{"compound": "MgCdZn2O4", "space_group": "I-42m", "method": "DFT-r2SCAN", "calculated Eg [eV]": 1.33}
{"compound": "orthorhombic Sr2MnHfS5", "space_group": "Cmc2_1", "system": "at a temperature of 300 K", "method": "DFT-r2SCAN", "50% quantile of the κL-weighted phonon frequency distribution for a 100 nm grain size [cm^-1]": 51, "90% quantile of the κL-weighted phonon frequency distribution for a 100 nm grain size [cm^-1]": 145}